crystal	space group	system	method	remark	result
YRh2B2C	-	(100) film, about 8 Å thick, with Ir for the outermost Rh	HSE	-	electronic DOS in a window of about ±0.2 eV centered on the Fermi energy 0.230 states/eV per atom
TiMo5PtAl	Pmm2	-	r²SCAN-L	-	average volume per atom 15.5 Å³/atom
Cs2K2ZnBi2	R-3m	-	GGA-PBEsol	-	m_h* (harmonic average over directions) 1.199 m₀; isotropic shear modulus μ (Hill approximation) 5.42 GPa; VRH-averaged elastic modulus E 13.90 GPa; elastic stiffness c11 19.19 GPa; elastic stiffness c12 7.50 GPa; elastic stiffness c13 3.71 GPa
1T-chromium ditelluride	P-3m1	two-dimensional structure, number of layers: 2	r²SCAN+rVV10	-	net spin moment 0.86 μ_B/atom
Fe2AlGe	Fm-3m	-	PBEsol+DMFT	-	maximum dynamically screened moment of a d shell in the paramagnetic state 0.249 Bohr magnetons; largest instantaneous d-shell moment m_inst 1.632 Bohr magnetons
AgCu2O4	C2/c	nitrogen dopant on an oxygen site, site fraction 1/16	LDA	-	electronic DOS in a window of about ±0.4 eV centered on the Fermi energy 0.387 states/eV per atom
CsNa2F3	Immm	-	SevenNet-l3i5 (machine-learned potential)	-	isotropic shear modulus μ (Hill approximation) 15.76 GPa; VRH-averaged elastic modulus E 40.13 GPa; Poisson's ratio (Voigt–Reuss–Hill average) 0.273; longitudinal acoustic velocity (polycrystalline average) 3.765 km s⁻¹; isotropic aggregate V_S 2.104 km s⁻¹; Debye temperature from elastic wave velocities 264.4 K
CsO4Br	I41/amd	-	HSE	doubtful	m_h* (harmonic average over directions) 5.025 m₀
KICl2	C2/c	(001) surface, 4.3 Å film	r²SCAN	-	CBM depth below vacuum 3.70 eV
Co6Ni3Cu	Amm2	-	r²SCAN	-	formation energy 0.01 eV/atom
La5B2N4O2	P-1	neutral vacant lanthanum site (6-fold site), 26 atoms per supercell, pure elements as reference	HSE	doubtful: it includes the strain energy of another functional's geometry	formation energy 2.35 eV
MnSb4Se7	C2/m	-	LDA	not the ground state; doubtful: the moment doesn't fit the electron count, so bands are partly filled on this k-mesh	highest spin moment of any atom 4.052 Bohr magnetons
BaSr3Sn2O8	Cm	-	PBE0	doubtful: it includes the strain energy of another functional's geometry	energy of mixing ΔE_mix (reference states: Sr2SnO4 and Ba2SnO4, both in space group Cmce) 10.50 meV atom⁻¹
Pb2CdI6	P-31m	-	HSE06+D3	-	average volume per atom 42.2 Å³/atom
SrCa2Au	P4mm	(110) surface, 5.3 Å film	LDA	-	E_vac − E_F 1.84 eV
MgCu6Si2	P4/mmm	neutral vacant silicon site, 36 atoms per supercell, pure elements as reference	HSE	doubtful: it includes the strain energy of another functional's geometry	formation energy 0.84 eV